According to DFT-r2SCAN, a neutral Bi-on-In antisite (14-fold site) in In2Bi in P-6m2 (27-atom cell, Bi-rich) (remark: doubtful: it includes the strain energy of another functional's geometry) has an E_f of 0.4 eV.
At the rSCAN level, a (11-20) slab of Mg5S3Se2 in R3m (4.1 Å film) shows an electron affinity of 3.1 eV.
According to PET-OMAD-S+D3(BJ) (machine-learned potential), a neutral missing Bi atom in BiSeBr in Pnma (24-atom cell, from the pure elements) has an E_f of 2.6 eV.
According to DFT-PBEsol, a (10-10) slab of wurtzite AlN in P6_3mc (10.8 Å film) has an electron affinity of 3.1 eV. When AlN (wurtzite, P63mc) is measured, the electron affinity is 1.9 eV (298 K).
According to DFT-r2SCAN, Ba2N in R-3m has a DOS near EF (about ±0.2 eV) of 0.552 states/eV per atom and an average band velocity magnitude at EF of 3.021 10⁵ m/s.
According to rSCAN, neutral antisite Al on the Ga sublattice in ScGaAl2O6 in R3 (40-atom cell) has a computed largest energy gap near the Fermi level of 5.294 eV and a computed energy separation between the highest filled and lowest empty states of 5.294 eV.
At the rev-vdW-DF2 level, ZnTe in F-43m shows a computed band gap of 0.9 eV. As measured, it has a band gap of 2.26 eV (298 K).
According to DFT-PBEsol, a (11-20) slab of CoCu in P-6m2 (8.6 Å film) has a net magnetization of 0.8 μB/atom.
At the DFT-HSE06 level, a (11-20) slab of α-GeTe in R3m (10.4 Å film) shows an electron affinity of 4.1 eV. When GeTe (R3m) is measured, the electron affinity is 4.2 eV (2e+20 carriers per cm³, from Al-Al2O3-GeTe junction, tunnelling).
According to rev-vdW-DF2, a two-dimensional (2D) nanosheet of W2MoS6 in Cm (2 layers) (remark: doubtful) has an electron affinity of 4.4 eV.
According to DFT-PBEsol, N incorporated on the B sublattice in LuNi2B2C in I4/mmm (25% N) (remark: doubtful: the average over energy may be far from the value at the Fermi level itself, and can even change the other way) has a DOS near EF (about ±0.4 eV) of 0.443 states/eV per atom.
At the MACE-MPA-0 (machine-learned potential) level, TaWGe2Si2 in Cm shows an average volume per atom of 15 Å³ per atom.
At the rev-vdW-DF2 level, Cl substituting for Se in Mo2SeTe3 in P-6m2 (1 in 6) shows a computed energy separation between the highest filled and lowest empty states of 0.000 eV.
According to DFT-PBEsol, Fe substituting for Ru in Ru2CoNi in Pmmm (25% Fe) has a DOS near EF (about ±0.4 eV) of 1.330 states/eV per atom, a spin polarization around the Fermi energy of -2.41 %, a M_tot per cell of 4.497 μ_B and a max. atomic spin moment ms of 2.320 μ_B.
According to DFT-PBEsol, MgS in P3m1 has a computed largest energy gap near the Fermi level of 3.123 eV and a computed energy separation between the highest filled and lowest empty states of 3.123 eV.
At the DFT-HSE06 level, rhombohedral BiI3 shows a computed band gap of 3.0 eV. When it is measured, the band gap is 1.7 eV.
At the DFT-PBE level, the (11-20) surface of ZrSiC2 in P3m1 (6.6 Å film) (remark: doubtful: the cells may differ in a second way, such as a distortion that only some of them made, so their differences needn't come from the stated change) shows an electron affinity of 3.0 eV.
According to DFT-PBEsol, InGa2Al3As2P4 in Cm has a direction-averaged hole mass mh (harmonic mean) of 0.271 mₑ, a shear modulus (VRH average) of 41.42 GPa, a VRH Young's modulus of 105.4 GPa, a highest zone-center phonon frequency of the computed cell of 419.6 cm⁻¹ and an energy of mixing ΔE_mix (reference states: InGa2Al3As6 and InGa2Al3P6, both in space group Cm) of 2.103 meV/atom.
At the DFT-PBEsol level, a (001) film of CaAg (about 14 Å thick, with Ga for the outermost Ag) shows a DOS near EF (about ±0.2 eV) of 0.633 states/eV per atom.
According to PET-MAD-S 1.6 (machine-learned potential), LiAgPdH2 in Cmcm has an E_f of -0.2 eV atom⁻¹.
At the DFT-PBEsol level, a (111) slab of fcc Rh (15.3 Å film) (remark: doubtful: the k-mesh, or the interpolation on it, may be too coarse) shows a DOS near EF (about ±0.2 eV) of 1.397 states/eV per atom.
According to DFT-r2SCAN, Bi incorporated on the Sn sublattice in SnSi7 in Amm2 (1 in 4) has a substitution energy of 1.1 eV.
According to AM05, a two-dimensional (2D) nanosheet of ZnGeO2 (remark: doubtful) has an electron affinity of 2.9 eV.
At the DFT-PBEsol level, CaF2-type NiSi2 shows a DOS near EF (about ±0.4 eV) of 0.292 states/eV per atom.